Formula  System  Functional  Remark  Result
the gas-phase reaction SnCl3(OPh) → SnCl3 + OPh  -  CCSD(T)//PBE0-D3(BJ)  not checked against measurements  BDE at 298 K 239.5 kJ mol⁻¹
the gas-phase reaction Cr(iPr-amd)3 → Cr(iPr-amd)2 + iPr-amd  iPr-amd: N,N'-diisopropylacetamidinato  PBE0-D3(BJ)  not checked against measurements  BDE at 298 K 274.5 kJ mol⁻¹; ΔrS(298 K, 1 bar) 256 J/(mol K)
the gas-phase reaction SiCl2(OiPr)2 → SiCl(OiPr)2 + Cl  -  ωB97M(2)//PBE0-D3(BJ)  -  BDE at 298 K 487.6 kJ mol⁻¹
gas-phase reaction PI3 → PI2 + I  -  PBE0-D3(BJ)  -  BDE at 298 K 180.6 kJ mol⁻¹; ΔrS(298 K, 1 bar) 138 J/(mol K)